DFT results

We ran DFT-r2SCAN on LiCo3Ga4 in Pmmm and found that its formation energy per atom is -0.18 eV/atom.